Calculated properties

SevenNet-l3i5+D3(BJ) (machine-learned potential) run on Zn3Se2Te (space group Imm2, no. 44) finished: VRH shear modulus G = 18.40 GPa, E_VRH = 50.08 GPa, Poisson's ratio from the Hill-averaged bulk and shear moduli = 0.361, longitudinal sound velocity vl (polycrystalline) = 3.940 km/s, speed of sound (shear waves, polycrystal) = 1.837 km/s, Debye temperature from elastic wave velocities = 212.2 K
PET-OMAD-S (machine-learned potential) run on ZnCN2 (space group R-3m) finished: VRH shear modulus G = 28.19 GPa, E_VRH = 78.32 GPa, c11 = 149.0 GPa, c12 = 68.32 GPa, c13 = 83.25 GPa, c33 = 390.2 GPa
DFT (PBEsol) run on AgCsBr2 (space group P4/mmm, no. 123) finished: VRH shear modulus G = 7.02 GPa, E_VRH = 18.94 GPa, highest Γ-point phonon frequency of the simulation cell = 155.5 1/cm, Poisson's ratio from the Hill-averaged bulk and shear moduli = 0.349
MACE-MPA-0 (machine-learned potential) run on PtRuCaSi2 (space group I-4m2, no. 119) finished: VRH shear modulus G = 57.30 GPa, E_VRH = 148.7 GPa, c11 = 202.2 GPa, c12 = 84.13 GPa, c13 = 86.69 GPa, c33 = 184.9 GPa